Calculated properties

HSE06 gives a Ga atom (bonded to 4 N at 1.94 to 1.98 Å; 1.6 Å into the GaN from the interface) in a stack of GaN(1-100)–SiO2 interface structure (remark: one small model of the interface) a ground-state Ga partial charge from intrinsic atomic orbitals of 0.89 e. HSE06 predicts that a Ga atom (bonded to 4 O at 1.83 to 1.85 Å; 5.9 Å into the amorphous InGaZnO4 from the interface) in a stack of non-crystalline HfO2 layer over a non-crystalline InGaZnO4 underlayer (remark: one small model of the interface) has a ground-state Ga partial charge from intrinsic atomic orbitals of 1.03 e.